Within DFT-r2SCAN, CaNiRh2B [#123] is found to have a modulus of the nickel nuclear quadrupole coupling e²Qq/h of 2.61 MHz, a position of the highest-frequency peak in the nickel NQR spectrum of 1.31 MHz, a rhodium electric field gradient (Vzz) of -5.76 ×10²¹ V/m², an EFG asymmetry (Rh) of 0.62, a boron electric field gradient (Vzz) of 0.18 ×10²¹ V/m² and an EFG asymmetry (B) of 0.00.
Within DFT-r2SCAN, Sc2RuSnC [#123] is found to have a modulus of the ruthenium nuclear quadrupole coupling e²Qq/h of 185 MHz, a position of the highest-frequency peak in the ruthenium NQR spectrum of 55.4 MHz, a tin electric field gradient (Vzz) of -15.0 ×10²¹ V/m², an EFG asymmetry (Sn) of 0.00, a carbon electric field gradient (Vzz) of -1.86 ×10²¹ V/m² and an EFG asymmetry (C) of 0.00.